Computed values

1. monoclinic Pb<sub>2</sub>CdUO<sub>6</sub> (No. 14), holes: HSE06+SOC Seebeck coefficient S at T = 600 K and doping concentration 1e+18 cm⁻³ 706 uV/K, Seebeck coefficient S at T = 600 K and doping concentration 1e+19 cm⁻³ 508 uV/K, Seebeck coefficient S at T = 600 K and doping concentration 1e+20 cm⁻³ 312 uV/K, Seebeck coefficient S at T = 600 K and doping concentration 1e+21 cm⁻³ 134 uV/K
2. gamma-In2Se3 (P61): r2SCAN n<sub>o</sub> 2.620, n (E ∥ c) 2.588
3. orthorhombic TlF (thallous fluoride) (No. 57), holes: HSE06+SOC Seebeck coefficient S at T = 900 K and doping concentration 1e+18 cm⁻³ 857 uV/K, Seebeck coefficient S at T = 900 K and doping concentration 1e+19 cm⁻³ 659 uV/K, Seebeck coefficient S at T = 900 K and doping concentration 1e+20 cm⁻³ 461 uV/K, Seebeck coefficient S at T = 900 K and doping concentration 1e+21 cm⁻³ 265 uV/K
4. AlBa₂S₅Sc (No. 36), evaluated at temperature T = 300 K: r²SCAN+rVV10 median mean free path of heat carriers 32 nm, median v<sub>g</sub> (heat carriers) 2.1 km/s, median relaxation time of heat-carrying phonons 14 ps